{"compound": "Yb2(BO3)F", "space_group": "Amm2", "system": "U: 5, valence: 2", "method": "r2SCAN+U, with Yb²⁺ and U = 5 eV", "position of the highest occupied 4f level (r2SCAN+U) [eV]": 2.8}